Simulation summary

compound; space group; case; theory; remark; result; experiment
NiWO4; P2/c; (001) surface, 7.4 Å film; PBE; -; "average distance from each atom to its closest neighbor 1.860 angstrom; z_max − z_min of the slab's atomic positions 6.733 angstrom; shortest interatomic contact 1.785 angstrom"; -
tetragonal PtS; -; (101) surface, thickness t = 12.1 Å; r²SCAN; -; surface energy 0.9 J/m2; -
HfSnSi2O8; I-4m2; -; PBE; -; hole effective mass (harmonic mean over directions) 2.283 m₀; -
defect chalcopyrite HgGa₂Se₄; -; neutral Se antisite on the Ga site (site 2 of 2), periodic cell with 35 atoms; r²SCAN; -; "avg. 1NN radial relaxation around the defect (+ outward, − inward) 0.231 angstrom; largest displacement of a host atom 0.327 angstrom"; -
AuCuSn₂; P-3m1; (10-10) surface, thickness t = 11.2 Å; PBEsol; -; electronic DOS in a window of about ±0.2 eV centered on the Fermi energy 0.474 states/eV per atom; -
Al5In3O12; P1; -; PBE; -; In₂O₃–Al₂O₃ mixing energy (Pbcn endmembers as reference) 29.80 meV atom⁻¹; -
SC16 AlAs; -; -; HSE06@PBE; -; calculated band-gap energy 1.0 eV; AlAs (zincblende, F-43m): band gap 2.15 eV (300 K, indirect)
Ga₄As₃N; P-43m; -; PBEsol; -; volume per atom 19 Å³ per atom; -
MoWN₂; P-6m2; (11-20) surface, thickness t = 5.7 Å; r²SCAN; -; "average distance from each atom to its closest neighbor 2.088 angstrom; z_max − z_min of the slab's atomic positions 4.138 angstrom; shortest interatomic contact 2.050 angstrom"; -
TaMoSe₄; Cm; two-dimensional (2D) nanosheet, 1 layer thick; PBE+D3(BJ); -; energy of cleavage 0.6 J/m2; -
TiAl; Pmmm; -; LDA; -; electronic DOS in a window of about ±0.4 eV centered on the Fermi energy 1.022 states/eV per atom; -
chalcopyrite CdGeP₂; -; (110) surface, thickness t = 4.0 Å; HSE06@PBE; -; valence band maximum below the vacuum level 6.0 eV; -
wurtzite BP; -; (10-10) surface, thickness t = 8.3 Å; PBE; -; valence band maximum below the vacuum level 5.1 eV; -
mitrofanovite Pt₃Te₄; -; (10-11) surface, thickness t = 10.4 Å; PBE; -; electronic DOS in a window of about ±0.2 eV centered on the Fermi energy 0.525 states/eV per atom; -
CsRbPdBr₃Cl₃; C2; -; PET-OMAD-S+D3(BJ) (machine-learned potential); doubtful: the cell and its end members may not have kept one structure; CsRbPdCl₆–CsRbPdBr₆ mixing energy (F-43m endmembers as reference) 4.054 meV atom⁻¹; -
Sb₂SeTe₂; R3m; two-dimensional (2D) nanosheet, 2 layers thick; HSEsol; doubtful; conduction band minimum below the vacuum level 4.1 eV; -
Pb₂OFCl; Cmme; (110) surface, thickness t = 8.0 Å; HSE06; -; calculated lowest direct band-gap energy E_dir 3.558 eV; -
ScVGe₄; F222; -; MACE-MPA-0 (machine-learned potential); -; "Hill-averaged shear modulus GH 72.92 GPa; Young's modulus E in the Hill approximation 181.5 GPa"; -
W₂MoS₄Se₂; Cm; -; LDA; doubtful: it includes the strain energy of another functional's geometry; ΔEf -0.9 eV per atom; -
AuAg; -; (11-20)-oriented film, ~9 Å thick ({110} of the parent cubic lattice), outermost Ag replaced by Cd; PBEsol; -; electronic DOS in a window of about ±0.2 eV centered on the Fermi energy 0.329 states/eV per atom; -
zinc-blende CuI; -; neutral vacant I site, 32-atom simulation cell, Cu-rich chemical potentials; LDA; -; E_form 1.8 eV; -
NaBi; -; (110)-oriented film, ~12 Å thick ({100} of the parent cubic lattice); WC; doubtful; electronic DOS in a window of about ±0.2 eV centered on the Fermi energy 0.634 states/eV per atom; -
GaAl₂PAs₂; Imm2; -; LAK; -; calculated band-gap energy 2.2 eV; -
NaAgGeS3; P21; -; r²SCAN; -; calculated band-gap energy 1.9 eV; -
TaAl₃; Pm-3m; Fe replacing Al, 1/24 substitution; LDA; doubtful: it includes the strain energy of another functional's geometry; energy of substitution -0.9 eV; -
LiMg₂; P6₃/mmc; (0001) surface, thickness t = 22.7 Å; PBE; -; "average distance from each atom to its closest neighbor 3.082 angstrom; z_max − z_min of the slab's atomic positions 20.26 angstrom; shortest interatomic contact 3.063 angstrom"; -
InP; -; -; HSE06@PBE; -; calculated band-gap energy 1.3 eV; band gap 1.3 eV (sphalerite)
LaPt₂GeSi; -; (010)-oriented film, film thickness ca. 11 Å, Miller indices {100} in the underlying tetragonal lattice, Lu substitution at the outermost La positions; PBEsol; -; electronic DOS in a window of about ±0.2 eV centered on the Fermi energy 0.504 states/eV per atom; -
InSb₃Se₃Te₃; Cm; two-dimensional (2D) nanosheet, 2 layers thick; LDA; doubtful; valence band maximum below the vacuum level 5.6 eV; -
TiSiC₂; P3m1; (11-20) surface, thickness t = 9.7 Å; PBE; -; valence band maximum below the vacuum level 4.2 eV; -
perovskite KMgF3; Pm-3m; neutral Li interstitial, 40-atom cell; AM05; -; "calculated width of the largest electronic gap close to EF 7.154 eV; calculated E_LUMO − E_HOMO 0.000 eV"; -
BiBa₃N; P6₃/mmc; -; AM05; -; calculated band-gap energy 0.7 eV; -